First-principles data

According to r2SCAN, Ca6Au5 (space group Immm) has an intensity reflection coefficient at 450 nm of 34 %, an intensity reflection coefficient at 550 nm of 66 %, an intensity reflection coefficient at 633 nm of 82 % and an intensity reflection coefficient at 650 nm of 82 %.